When Mo₃Nb₂ (P4/mmm) is calculated with r2SCAN meta-GGA, the absorption cross section per unit volume of a small sphere in water from 400 to 700 nm is 11 μm²/μm³ and the absorption cross section per unit volume of a small sphere in water from 700 to 1350 nm is 3.8 μm²/μm³.